Q: What does r²SCAN give for LiMg2Pt (space group Fm-3m, cubic) (+1% biaxial strain in the (001) plane)?
A: The lowest optical phonon at the zone centre (negative if imaginary) is 155.6 cm⁻¹.

Task: estimate the PBEsol result for InAlP2 (space group P-4m2).
Answer: lowest optical phonon at the zone centre (negative if imaginary) 96.48 cm⁻¹ and mean electronic relative permittivity 9.543

Q: What does PBEsol give for alpha-CTa2?
A: The lowest optical phonon at the zone centre (negative if imaginary) is 129.8 cm⁻¹.

Task: estimate the MACE-MPA-0+D3(BJ) (machine-learned potential) result for Si3GeO8 (space group Cmmm, orthorhombic).
Answer: lowest optical phonon at the zone centre (negative if imaginary) 211.4 cm⁻¹

Task: estimate the r²SCAN+D3(BJ)-ATM result for PtS2 (space group P-3m1) (+0.8% biaxial strain in the (0001) plane) (remark: doubtful: it relaxed to a cell whose proportions differ from the given one's by over 8%).
Answer: lowest optical phonon at the zone centre (negative if imaginary) 303.4 cm⁻¹

Q: What does MACE-MPA-0 (machine-learned potential) give for RuIr2Co2 (space group I4/mmm, tetragonal)?
A: The lowest optical phonon at the zone centre (negative if imaginary) is 97.65 cm⁻¹.

Task: estimate the PBE result for Hg2SSe (space group P3m1, trigonal) (-0.75% biaxial strain in the (0001) plane).
Answer: lowest optical phonon at the zone centre (negative if imaginary) 22.33 cm⁻¹

Q: What does MACE-MPA-0 (machine-learned potential) give for SnGeSi4 (space group P3m1) (-0.75% uniaxial strain along [1-100])?
A: The lowest optical phonon at the zone centre (negative if imaginary) is 67.84 cm⁻¹.